DFT results

With DFT-PBE, we obtain for Sr2ZrHfO6 (P4mm) (remark: doubtful) a reciprocal of the direction-averaged inverse hole effective mass of 1.387 m₀.
With DFT (LDA), we obtain for B$_4$N$_3$P (Pmm2, #25) (remark: doubtful: the gap is so narrow that the bands may be inverted) a reciprocal of the direction-averaged inverse hole effective mass of 0.441 m₀.
Calculations on MgGeTi2O6 (R3) (+3% biaxial strain in the (11-20) plane) with GLLB-SC yield a reciprocal of the direction-averaged inverse hole effective mass of 3.337 m₀.
Calculations on ordered Mg$_{0.5}$Zn$_{0.5}$SnO$_3$ (R3, #146) (-0.75% isotropic strain within the (0001) plane) with DFT-PBEsol yield a reciprocal of the direction-averaged inverse hole effective mass of 1.940 m₀, a strain energy per atom of 1.397 meV/atom and a mean in-plane normal stress in the tension-positive convention of -2.682 GPa.